Compound  Space group  Case  Theory  Atoms-in-molecules (AIM) charge of one cadmium atom 2.4 Å from the defect's center [e]  avg. Bader charge (2 Cd sites, 3.2 Å from defect center) [e]  Atoms-in-molecules (AIM) charge of one tellurium atom 3.5 Å from the defect's center [e]  Atoms-in-molecules (AIM) charge of one cadmium atom 3.5 Å from the defect's center [e]  Atoms-in-molecules (AIM) charge of one cadmium atom 3.6 Å from the defect's center [e]  Atoms-in-molecules (AIM) charge of one tellurium atom 4.2 Å from the defect's center [e]
zinc-blende CdTe  F-43m  As on Te's site next to P on Te's site, charge +2  DFT (r2SCAN)  0.58  0.62  -0.44  0.59  0.57  -0.58